Calculated properties

Within HSE06, monoclinic Sr2MgO2I2 in #12 (biaxially strained by +2% in the (001) plane) is found to have a longest Mg–X distance (X = first-shell neighbor) of 1.919 Å and a lattice strain perpendicular to the (001) planes of -2.208 %.
Within r2SCAN, monoclinic MgSnP2O8 in #12 (biaxially strained by +1% in the (010) plane) is found to have a longest Mg–X distance (X = first-shell neighbor) of 2.219 Å and a lattice strain perpendicular to the (010) planes of -0.443 %.
orthorhombic Mg2PN3 in #36 was studied in HSE06, where its longest Mg–X distance (X = first-shell neighbor) equals 2.135 Å.
Within r2SCAN, BaMg2Si2O7 in C2/c (-2% uniaxial strain along [100]) is found to have a longest Mg–X distance (X = first-shell neighbor) of 2.191 Å and a strain averaged over the two transverse directions of 0.481 %.
monoclinic MgZnSSe in #6 (biaxially strained by -1.6% in the (001) plane) was studied in PBEsol, where its longest Mg–X distance (X = first-shell neighbor) equals 2.539 Å and its lattice strain perpendicular to the (001) planes equals 1.422 %.
monoclinic MgCd3Zn2Se6 in #8 (biaxially strained by -0.5% in the (001) plane) was studied in r2SCAN, where its longest Mg–X distance (X = first-shell neighbor) equals 2.626 Å and its lattice strain perpendicular to the (001) planes equals 0.569 %.
Within r2SCAN, monoclinic Mg2Hf2Pt4SbAs3 in #5 (biaxially strained by -1.6% in the (001) plane) is found to have a longest Mg–X distance (X = first-shell neighbor) of 3.101 Å and a lattice strain perpendicular to the (001) planes of 1.536 %.
Within PBEsol, monoclinic MgCdZn2O4 in #6 (biaxially strained by -1% in the (010) plane) is found to have a longest Mg–X distance (X = first-shell neighbor) of 1.990 Å and a lattice strain perpendicular to the (010) planes of 1.196 %.